Computed values

- a-InGaZnO (In:Ga:Zn = 1:4:1), Ga atom (neighbours O at 1.79, 1.83 and 1.83 Å; H at 1.76 Å; nearest metal Ga at 3.16 Å; 1.76 Å from the defect) at an O vacancy holding one H (charge +1; as H on metal; the missing O was bonded to 3 Ga; nearest metals Ga at 1.8 Å, Ga at 2.0 Å, Ga at 2.5 Å, Ga at 3.4 Å and In at 3.6 Å): LAK ΔSCF on r2SCAN geometries (remark: not checked against measurements; a learned potential made the glass; without the cell's charged background, about 0.2 eV higher per unit of positive charge) gallium 2p core-level binding energy minus its mean value in the film without defects 0.33 eV
- a-InGaZnO (In:Ga:Zn = 1:3:6), Ga atom (neighbours O at 1.81, 1.83, 1.86 and 1.91 Å; nearest metal Zn at 2.88 Å), quenched, defect-free, sample ID 5: LAK ΔSCF on r2SCAN geometries (remark: not checked against measurements; a learned potential made the glass) gallium 2p core-level binding energy minus its mean value in the film without defects 0.19 eV
- a-GaZnO (Ga:Zn = 1:1), Ga atom (neighbours O at 1.89, 1.96, 2.10, 2.17 and 2.27 Å; H at 1.63 Å; nearest metal Ga at 2.97 Å; 1.63 Å from the defect) at interstitial H (charge -1; as H on metal; nearest metals Ga at 1.6 Å, Zn at 2.2 Å, Ga at 2.5 Å, Zn at 2.9 Å and Zn at 3.0 Å): r2SCAN ΔSCF (remark: not checked against measurements; a learned potential made the glass; usually not the lowest form at this charge; without the cell's charged background, about 0.2 eV higher per unit of positive charge) gallium 2p core-level binding energy minus its mean value in the film without defects -0.26 eV
- epitaxial Al0.25Ga0.75As constrained to the in-plane lattice of its GaAs(001) substrate, Ga atom (bonded to 3 As at 2.46 to 2.51 Å and 1 Ga at 2.49 Å; bonded to the added Ga; 6.5 Å into the Al0.25Ga0.75As from the interface) at Ga on As's site (charge -1; spin moment 1 μB; 4.9 Å into the Al0.25Ga0.75As from the interface) in a stack: HSE06 ΔSCF (remark: atoms' shifts narrowly missed their lab check; one small model of the interface; the alloy is an ordered stand-in; the mean of any spin-split line; not converged with the cell's size; includes this model's interface dipole) Ga 2p core-level shift relative to the mean binding energy inside defect-free GaAs -0.78 eV
- a-InGaZnO4 model prepared by cooling at 3 K/ps, Ga atom (with a share of the trapped electrons; neighbours O at 1.90, 1.98 and 1.98 Å; nearest metal Zn at 2.42 Å; 1.75 Å from the defect) at an O vacancy with one H 2.2 Å away (charge -1; as H on metal; the missing O was bonded to 1 In, 1 Ga and 2 Zn; the metals nearest to the vacant site are Ga at 1.7 Å, Zn at 1.8 Å, Zn at 2.3 Å, In at 2.4 Å and Zn at 2.9 Å): HSE06 ΔSCF on r2SCAN geometries (remark: not checked against measurements; a learned potential made the glass; metals trap two of the electrons, and in HSE06 such forms are almost never as stable as charge +1; without the cell's charged background, about 0.2 eV higher per unit of positive charge) gallium 2p core-level binding energy minus its mean value in the film without defects -0.33 eV
- amorphous Ga2O3, Ga atom (neighbours O at 1.85, 1.86, 1.89 and 1.92 Å; nearest metal Ga at 2.80 Å; 3.62 Å from the defect) at interstitial H (charge +1; as a hydroxyl; nearest metals Ga at 2.3 Å, Ga at 2.3 Å, Ga at 2.5 Å, Ga at 2.5 Å and Ga at 3.1 Å): HSE06 ΔSCF on r2SCAN geometries (remark: not checked against measurements; a learned potential made the glass; without the cell's charged background, about 0.2 eV higher per unit of positive charge) gallium 2p core-level binding energy minus its mean value in the film without defects 0.15 eV
- a-GaZnO (Ga:Zn = 1:2), Ga atom (with a share of the trapped electrons; neighbours O at 1.86, 1.89 and 1.94 Å; nearest metal Ga at 2.47 Å; 3.79 Å from the defect) at interstitial H (charge -1; as a hydroxyl; nearest metals Zn at 2.4 Å, Zn at 2.5 Å, Ga at 2.6 Å, Zn at 2.7 Å and Ga at 3.2 Å): HSE06 ΔSCF on r2SCAN geometries (remark: not checked against measurements; a learned potential made the glass; the structure isn't a minimum in HSE06; metals trap two of the electrons, and in HSE06 such forms are almost never as stable as charge +1; includes a lasting rearrangement of the glass; without the cell's charged background, about 0.2 eV higher per unit of positive charge) gallium 2p core-level binding energy minus its mean value in the film without defects 0.08 eV
- epitaxial Al0.25Ga0.75N constrained to the in-plane lattice of its GaN(0001) substrate, Ga atom (bonded to 4 N at 1.88 to 2.34 Å; 2.0 Å from the defect's centre; 0.9 Å into the GaN from the interface at the N face (000-1) of GaN) at interstitial H (charge +1; 2.8 Å into the GaN from the interface at the N face (000-1) of GaN) in a stack: r2SCAN ΔSCF on HSE06 geometries (remark: atoms' shifts narrowly missed their lab check; one small model of the interface; the alloy is an ordered stand-in) Ga 2p core-level shift relative to the mean binding energy inside defect-free GaN 1.06 eV